PET-OMat-S (machine-learned potential) predicts that anhydrite (CaSO4) (Cmcm) (-1.6% uniaxial strain along [100]) has a lattice thermal conductivity at 300 K, averaged over x, y and z of 4.825 W/mK and an average lattice thermal conductivity of the isotopically pure crystal at 300 K of 4.858 W/mK. Experimentally, unstrained CaSO4 (anhydrite, Cmcm) has a thermal conductivity of 5.1 W/(m K).
PET-OMAD-S (machine-learned potential) predicts that 4H-carborundum (#186) has a lattice thermal conductivity at 300 K, averaged over x, y and z of 406.6 W/mK, a phonon thermal conductivity perpendicular to the c-axis at 300 K of 438.7 W/mK, a lattice thermal conductivity κ_L along c at 300 K of 342.3 W/mK and an average lattice thermal conductivity of the isotopically pure crystal at 300 K of 458.0 W/mK. Measurements on it find a thermal conductivity of 4.9 W/(cm K) (4H, 300 K), a thermal conductivity of 471 W/(m K) (4H, single crystal, in the basal plane, 300 K, semi-insulating) and a thermal conductivity of 345 W/(m K) (4H, single crystal, along c, 300 K, semi-insulating).
r2SCAN predicts that Ag₄TiTe₄ (#121) (remark: doubtful) has a lattice thermal conductivity at 300 K, averaged over x, y and z of 0.776 W/mK, a phonon thermal conductivity perpendicular to the c-axis at 300 K of 0.883 W/mK, a lattice thermal conductivity κ_L along c at 300 K of 0.563 W/mK and an average lattice thermal conductivity of the isotopically pure crystal at 300 K of 0.779 W/mK.
PBEsol predicts that β-cristobalite SiO2 (I-42d) (remark: doubtful: two programs disagree under PBEsol) has a lattice thermal conductivity at 300 K, averaged over x, y and z of 10.18 W/mK, a phonon thermal conductivity perpendicular to the c-axis at 300 K of 10.51 W/mK, a lattice thermal conductivity κ_L along c at 300 K of 9.531 W/mK and an average lattice thermal conductivity of the isotopically pure crystal at 300 K of 10.20 W/mK. In experiments on SiO2 (amorphous, fused silica), the thermal conductivity is 1.4 W/(m K) (bulk). In experiments on SiO2 (low quartz, P3121), the thermal conductivity is 6.5 W/(m K) (single crystal, in the basal plane, 298 K). In experiments on SiO2 (α-quartz, P3121), the thermal conductivity is 8.8 W/(m K) (single crystal, along c, 350 K).
r2SCAN gives zinc-blende ZnSe (#216) (-2% biaxial strain in the (110) plane) a lattice thermal conductivity at 300 K, averaged over x, y and z of 21.38 W/mK and an average lattice thermal conductivity of the isotopically pure crystal at 300 K of 22.65 W/mK. Experimentally, unstrained ZnSe (sphalerite, F-43m) has a thermal conductivity of 19 W/(m K).
PET-OMat-S+D3(BJ) (machine-learned potential) predicts that ZnAl2Se4 (I-42m) has a lattice thermal conductivity at 300 K, averaged over x, y and z of 8.655 W/mK, a phonon thermal conductivity perpendicular to the c-axis at 300 K of 9.411 W/mK, a lattice thermal conductivity κ_L along c at 300 K of 7.142 W/mK and an average lattice thermal conductivity of the isotopically pure crystal at 300 K of 9.046 W/mK.
PET-OMAD-S (machine-learned potential) predicts that In₃P₂Sb (#119) (at 2 GPa) has a lattice thermal conductivity at 300 K, averaged over x, y and z of 9.849 W/mK, a phonon thermal conductivity perpendicular to the c-axis at 300 K of 11.55 W/mK and an average lattice thermal conductivity of the isotopically pure crystal at 300 K of 9.883 W/mK.
PET-OMAD-S+D3(BJ) (machine-learned potential) predicts that Hf3SnO8 (P-43m) has a lattice thermal conductivity at 300 K, averaged over x, y and z of 3.758 W/mK and an average lattice thermal conductivity of the isotopically pure crystal at 300 K of 3.765 W/mK.